First-principles data

formula & space group & method & remark & DOS near EF (about ±0.4 eV) [states/eV per atom] \\
\hline
Nb₂W₂S₅TeSe₂ & Pm & r2SCAN+D3(BJ) & doubtful: the average over energy may be far from the value at the Fermi level itself, and can even change the other way & 0.318 \\